Computed values

reaction Ti(CH3NCH2)* → Ti* + CH3NCH2* on Si/Ti-terminated C54-TiSi2(131) (axes a < b < c) / RPBE//rev-vdW-DF2 (remark: no saddle was found on the path) / energy of the proposed path's top above the adsorbed reactant: 0.78 eV